Calculated properties

Task: estimate the DFT (r2SCAN) result for tetragonal NiBeZn (I4mm).
Answer: shear modulus μ 69 GPa and Young modulus 180 GPa

Q: What does DFT (r2SCAN) give for the hexagonal Sm2BiSb(10-10) surface (P6_3/mmc)?
A: The work function Φ is 4.13 eV.

Task: estimate the a fit to the RPA's screening (on r²SCAN's bands) result for SeO2 (P42/mbc).
Answer: range-separation parameter μ 1.30 Å⁻¹

Task: estimate the r²SCAN+rVV10 result for the perovskite YGaO3(012) surface (Pnma).
Answer: E_surf 1.79 J/m²